Computed values

- [Pd(NO$_{3}$)(H$_{2}$O)$_{3}$]⁺ dissolved in water, square planar, singlet, ligand bound by 1 O; ligand, in any protonation state: nitrate: B3LYP-D4/C-PCM with 12 explicit outer waters mean Pd–O_ligand bond distance 2.021 Å, mean Pd–O(aqua) distance 2.042 Å, number of hydrogen bonds donated to outer-sphere water molecules 5, total number of HBs accepted from the outer solvating waters 4